HSE06 hybrid DFT run on monoclinic hafnium dioxide, B substitutional on Hf (B_Hf), charge +1, spin 1, about C1 symmetry, nucleus: Hf with 7 O at 2.02 to 2.34 Å, 4.03 Å from the atom with the most spin (remark: a lower, rearranged state exists; the isotropic part lacks core polarization) finished: hafnium-177 hyperfine interaction tensor eigenvalue closest to zero = -16.0 MHz, intermediate-magnitude principal value of the ¹⁷⁷Hf hyperfine tensor = -17.1 MHz, ¹⁷⁷Hf principal hyperfine coupling constant (largest in magnitude) = -17.9 MHz